First-principles data

1. H atom transfer from adsorbed Mo(OH)Cl4 to the Si-terminated Mo3Si(110) surface, leaving MoOCl4*: rev-vdW-DF2 (remark: this method puts whole depositions too far uphill) reaction energy (each species adsorbed separately) 0.01 eV
2. gaseous AsH2(NMe2), name: (dimethylamino)arsine: ωB97M-V//ωB97X-D3(BJ) N 2p share of the orbital emptied by vertical ionization 69 %, H 1s share of the orbital emptied by vertical ionization 23 %, root-mean-square radius of the orbital emptied by vertical ionization 1.5 Å
3. homonuclear pair of neutral osmium atoms in isolation, b = 0 trajectory on the lowest electronic state found, as a function of relative translational energy: scalar-relativistic ωB97M-V (remark: not checked against measurements; lacks spin-orbit coupling, which matters here) distance of closest approach (at 1 eV) 1.771 Å, distance of closest approach (at 3 eV) 1.706 Å, distance of closest approach (at 10 eV) 1.589 Å, distance of closest approach (at 30 eV) 1.426 Å, distance of closest approach (at 100 eV) 1.209 Å
4. the first intermediate in the aqueous cleavage of the Ge-Ge bond of Ge(OH)3-GeH3 (a cluster model of germanium) by HF2⁻, 3 further explicit waters, etchant at 1 mol/L, associative path; at this point: adduct: B3LYP-D4/C-PCM Ge-Ge distance (bond to the leaving group) 2.434 Å, Ge-F distance (new bond) 1.957 Å, angle between the new bond and the bond to the leaving group 89 degrees
5. amorphous InZnO_x (In/Zn = 2/1), In atom (bonded to 5 O; 3.27 Å from the defect) at interstitial H (charge +1; as a hydroxyl; nearest metals In at 2.4 Å, In at 2.7 Å, In at 2.8 Å, In at 2.9 Å and In at 3.3 Å): DFT-r2SCAN (remark: such values missed their lab check, which had only other elements; a learned potential made the glass) quadrupole coupling C_Q of ¹¹⁵In -96 MHz, field-gradient asymmetry η 0.81
6. gas-phase reaction TaCl4(O2CH) → TaHCl4 + CO2: ωB97M(2)//PBE0-D3(BJ) (remark: not checked against measurements) reaction enthalpy at 298 K 121.5 kJ/mol
7. the first intermediate in the aqueous cleavage of the Si-N bond of Si(NH2)3-NHSiH3 (a cluster model of silicon nitride) by water (helped by acetic acid), 3 further explicit waters, etchant at 1 mol/L, associative path; at this point: adduct: B3LYP-D4/C-PCM Si-N distance (bond to the leaving group) 1.753 Å, Si-O distance (new bond) 1.864 Å, angle between the new bond and the bond to the leaving group 89 degrees
8. free-standing GaS monolayer with an K adatom: dielectric-dependent range-separated hybrid r2SCAN most stable charge with Fermi level in mid gap 1 e, highest stable charge 1 e, lowest stable charge -1 e